DFT results

AsGaSe₅Sr₂ (space group Cmc2₁)
functional: r2SCAN+rVV10
electron DOS effective mass: 0.96 m_0
N_c at 300 K: 2.4e+19 cm⁻³
energy separation to the next conduction band: 0.00 eV
hole effective mass: 0.53 m_0
effective hole mass for density of states calculations: 1.5 m_0
effective valence band density of states (300 K): 4.4e+19 cm⁻³

Ba₂HO₁₀Ru₃ (space group P2₁2₁2₁)
functional: r2SCAN meta-GGA
electron DOS effective mass: 3.4 m_0
N_c at 300 K: 1.6e+20 cm⁻³
separation between the lowest conduction band and the next one of the same spin: 0.00 eV
opposite-spin CB edge relative to the overall CB minimum: 0.21 eV
hole effective mass: 11 m_0
effective hole mass for density of states calculations: 9.9 m_0

Cl₅SbTl₂ (space group C2)
functional: r2SCAN+rVV10
electron DOS effective mass: 3.8 m_0
N_c at 300 K: 1.9e+20 cm⁻³
energy separation to the next conduction band: 1.06 eV
hole effective mass: 1.4 m_0
effective hole mass for density of states calculations: 3.3 m_0
effective valence band density of states (300 K): 1.5e+20 cm⁻³

K3Np2O5F2 (space group I4/mmm)
functional: r2SCAN meta-GGA
electron DOS effective mass: 6.3 m_0
N_c at 300 K: 4e+20 cm⁻³
separation between the lowest conduction band and the next one of the same spin: 0.00 eV
opposite-spin CB edge relative to the overall CB minimum: 0.60 eV
hole effective mass: 7.7 m_0
effective hole mass for density of states calculations: 5.5 m_0

Au₂F₈Mg (space group I4̄)
functional: r2SCAN meta-GGA
electron DOS effective mass: 5.1 m_0
N_c at 300 K: 2.9e+20 cm⁻³
energy separation to the next conduction band: 0.11 eV
hole effective mass: 16 m_0
effective hole mass for density of states calculations: 15 m_0
effective valence band density of states (300 K): 1.5e+21 cm⁻³

Cl₆NaRuTl (space group C2)
functional: r2SCAN+rVV10
electron DOS effective mass: 12 m_0
N_c at 300 K: 1e+21 cm⁻³
separation between the lowest conduction band and the next one of the same spin: 0.02 eV
hole effective mass: 16 m_0
effective hole mass for density of states calculations: 10 m_0
effective valence band density of states (300 K): 8e+20 cm⁻³

InLaSe₄Sr₂ (space group P2/m)
functional: r2SCAN+rVV10
electron DOS effective mass: 0.77 m_0
N_c at 300 K: 1.7e+19 cm⁻³
energy separation to the next conduction band: 1.23 eV
hole effective mass: 0.45 m_0
effective hole mass for density of states calculations: 0.48 m_0
effective valence band density of states (300 K): 8.4e+18 cm⁻³

Ca2Sb2O7 (space group Imma)
functional: r2SCAN meta-GGA
electron DOS effective mass: 0.35 m_0
N_c at 300 K: 5.1e+18 cm⁻³
energy separation to the next conduction band: 2.90 eV
hole effective mass: 2.3 m_0
effective hole mass for density of states calculations: 4.0 m_0
effective valence band density of states (300 K): 2e+20 cm⁻³